Simulation summary

| Formula | Case | Functional | Remark | Result |
|---|---|---|---|---|
| F on O's site in amorphous InGaZnO4 (cooled at 3 K/ps) | at an O site originally bonded to Ga at 1.85 Å, Zn at 1.97 Å, Zn at 2.14 Å, In at 2.21 Å, Fermi level at the conduction band minimum, against ½F2 and ½O2 | HISS | a learned potential made the glass; not checked against measurements; one site in one model | formation energy of the defect in the +1 charge state -0.50 eV |
| CH3N(CH)CH3 adsorbed on Rh(111) | - | RPBE//rev-vdW-DF2 | the same calculation in rev-vdW-DF2 missed its lab check | formation energy taking CH4(g), NH3(g) and H2(g) as reference states 3.71 eV |
| interstitial H in amorphous In-Ga-Zn oxide (In:Ga:Zn = 5:1:3) | mean over 8 sites with 2 In around the site, Fermi level at the conduction band minimum, against ½H2 | HSE | a learned potential made the glass; not checked against measurements | formation energy E_f of the -1 charge state (-1 state restricted to the hydride) 1.46 eV |
| CH2C on W(110) | - | optB88-vdW//rev-vdW-DF2 | the same calculation in rev-vdW-DF2 missed its lab check | formation energy referenced to gas-phase CH4 and H2 1.18 eV |
| Ti(C2H5)Br3 adsorbed on Al-terminated γ-TiAl(110) | - | optB88-vdW//rev-vdW-DF2 | the same calculation in rev-vdW-DF2 missed its lab check | formation energy relative to Ti(s), HBr(g), CH4(g) and H2(g) -4.88 eV |
| CHCHCHCHCH adsorbate on the Co/Si-terminated CoSi(100) facet | - | RPBE//rev-vdW-DF2 | the same calculation in rev-vdW-DF2 missed its lab check | formation energy referenced to gas-phase CH4 and H2 6.73 eV |
| BN on the Si-terminated (10-12) surface of TaSi2 | - | optB88-vdW//rev-vdW-DF2 | the same calculation in rev-vdW-DF2 missed its lab check | formation energy taking BH3(g), NH3(g) and H2(g) as reference states -1.33 eV |
| chlorine substituting for oxygen in amorphous indium gallium oxide with In:Ga = 3:1 | at an O site originally bonded to Ga at 1.89 Å, Ga at 1.98 Å, In at 2.15 Å, In at 2.45 Å, Fermi level at the conduction band minimum, against ½Cl2 and ½O2 | HSE | a learned potential made the glass; not checked against measurements; one site in one model | formation energy of the defect in the +1 charge state 2.08 eV |
| CH3CH2CH2 on the silicon-terminated (021) surface of C49-phase TiSi2 (lattice parameters a < c < b) | - | optB88-vdW//rev-vdW-DF2 | the same calculation in rev-vdW-DF2 missed its lab check | formation energy referenced to gas-phase CH4 and H2 0.93 eV |
| one added water molecule (whole or as two hydroxyls) in amorphous In-Ga-Zn oxide (In:Ga:Zn = 2:1:1) | at a site beside a void where it rests at charge 0 as two hydroxyls, with O bonded to In at 2.14 Å, In at 2.14 Å, and O bonded to Zn at 2.06 Å, In at 2.12 Å, Fermi level at the conduction band minimum, against water vapour | r²SCAN | a learned potential made the glass; not checked against measurements, and a related check on crystals missed; without dispersion; one site in one model | formation energy of the defect in the 0 charge state -1.21 eV |
| CH2CCHC adsorbate on PtSi(011) with Si termination, indexed with axes b < a < c | - | optB88-vdW//rev-vdW-DF2 | the same calculation in rev-vdW-DF2 missed its lab check | formation energy referenced to gas-phase CH4 and H2 5.59 eV |
| interstitial O in amorphous In-Ga-Zn oxide (In:Ga:Zn = 4:2:3) | at a site where it rests at charge 0 as a peroxide ion, with O bonded to In at 2.11 Å, In at 2.29 Å, and O bonded to In at 2.17 Å, In at 2.21 Å, Fermi level at the conduction band minimum, against ½O2 | DD-PBE0 | a learned potential made the glass; not checked against measurements, and a related check on crystals missed; a single hole may be bound too weakly; one site in one model | formation energy of the defect in the -1 charge state 0.33 eV |
| Ti(N(CH3)2)2(HCl)NCl adsorbed on N/Ti-terminated TiN(100) | - | r2SCAN+rVV10//rev-vdW-DF2 | the same calculation in rev-vdW-DF2 missed its lab check | formation energy relative to Ti(s), CH4(g), NH3(g), HCl(g) and H2(g) -2.33 eV |
| interstitial fluorine in amorphous indium zinc oxide (In:Zn = 1:2) | mean over sites, Fermi level at the conduction band minimum, against ½F2 | HISS | a learned potential made the glass; not checked against measurements | formation energy of the defect in the -1 charge state -3.57 eV |
| near-interfacial V_O in an amorphous Al2O3/InGaZn4O7 bilayer, both layers amorphous | 1.4 Å into the amorphous InGaZn4O7 from interface 2, at a site bonded to 2 In + 2 Zn, Fermi level at the VBM of amorphous InGaZn4O7, against O2 molecules | HSE | one site in one model; not converged with the cell's size; a lower structure may be missing; not checked against measurements | formation energy, charge state +2 -0.75 eV |
| CNH2 adsorbate on the Ni/Si-terminated NiSi(111) facet | - | RPBE//rev-vdW-DF2 | the same calculation in rev-vdW-DF2 missed its lab check | formation energy taking CH4(g), NH3(g) and H2(g) as reference states 2.16 eV |